Computed values

We ran PBEsol on Sc-site Hf in MgCu2-type Al$_{2}$Sc (x_Hf = 12.5%) and found that its D(E) averaged from about 0.4 eV below to about 0.4 eV above E$_{F}$ is 0.508 states/eV per atom.

When TiC (Fm-3m) is measured, the mean surface energy is 1.19 J/m² (polycrystal). We ran vdW-DF on the rock-salt titanium carbide(110) surface (thickness t = 10.7 Å) (remark: doubtful: it includes the strain energy of another functional's geometry) and found that its E$_{surf}$ is 3.56 J/m2.

In experiments on HfSe2 (P-3m1), a = 3.75, c = 6.16 Å (X-ray diffraction) and the density is 7.46 g/cm³. We ran PBE+D3(BJ) on 1T-hafnium diselenide and found that its a is 3.713 Å, its cell length c is 6.081 Å, its volumetric mass density is 7.694 g/cm³, its mean nearest-neighbor separation is 2.666 Å and its mean interlayer spacing ⟨d⟩ is 6.081 Å.

In experiments on SiO2 (amorphous), the ionisation energy is 9.4 eV. We ran HSE06@PBE on a (110)-oriented surface of orthorhombic tridymite (silica) (C222$_{1}$) (thickness t = 4.4 Å) and found that its ionization energy is 9.74 eV.

When a neutral Cd vacancy (site 4 of 6) in Cd6SSe5 (Cm) (24-atom cell) is calculated with r²SCAN (remark: doubtful: the moment doesn't fit the electron count, so bands are partly filled on this k-mesh), the computed widest DOS gap near the Fermi level E$_{F}$ is 1.124 eV and the computed energy separation between the highest filled and lowest empty states is 0.000 eV.

When a two-dimensional (2D) nanosheet of 3R-molybdenum diselenide (1L) is calculated with HSE06@PBE, the ionization energy is 5.44 eV.

We ran vdW-DF-cx on the monoclinic GeO$_{4}$Si(001) surface (P2$_{1}$/c) (thickness t = 9.4 Å) and found that its CBM depth below vacuum is 4.61 eV.

When In substituting for Ti (site 1 of 2) in HfZrTi2Se8 (Pmm2) (1 in 4) is calculated with PBEsol (remark: doubtful), the total spin moment per cell is 0.095 μB and the largest atomic spin magnetic moment is 0.019 μB.

We ran HSE06@PBE on the monoclinic Ge$_{2}$N$_{4}$Si(010) surface (P2$_{1}$/m) (thickness t = 7.5 Å) and found that its computed energy band gap is 2.22 eV.

When the tetragonal Al$_{3}$Ru$_{2}$(001) surface (I4/mmm) (thickness t = 21.4 Å) is calculated with MACE-MPA-0 (machine-learned potential), the E$_{surf}$ is 1.45 J/m2.

When tetragonal Au$_{2}$GeSc$_{2}$Sn (P-4m2) is calculated with PET-OMat-S (machine-learned potential), the Voigt–Reuss–Hill shear modulus is 37.55 GPa, the Hill-averaged Young's modulus is 98.37 GPa, the energy of mixing ΔE$_{mix}$ (reference states: ScAuSn and ScAuGe, both in space group F-43m) is 11.61 meV per atom, the Poisson's ratio (Hill) is 0.310, the polycrystalline longitudinal sound velocity is 3.997 km s⁻¹ and the isotropic aggregate V$_{S}$ is 2.098 km s⁻¹.

When InGaAl4P4As2 (C2) is calculated with HSE06@PBE, the computed widest DOS gap near the Fermi level E$_{F}$ is 2.120 eV and the computed energy separation between the highest filled and lowest empty states is 2.120 eV.

We ran PBEsol on trigonal CdO$_{4}$Zn$_{3}$ (P3m1) and found that its a is 3.291 Å, its cell length c is 10.87 Å, its volumetric mass density is 6.065 g/cm³, its mean nearest-neighbor separation is 1.984 Å and its shortest nearest-neighbor distance is 1.942 Å.

We ran MACE-MPA-0+D3(BJ) (machine-learned potential) on rhombohedral GaInLu$_{2}$O$_{6}$ (R3) and found that its average volume per atom is 12.3 Å³ per atom.

We ran PBEsol0 on tetragonal zirconium oxysulfide and found that its computed minimum vertical band gap is 2.260 eV.

When rhombohedral GaInSSe (R3m) is calculated with PBEsol+D3(BJ), the formation energy per atom is -0.52 eV atom⁻¹.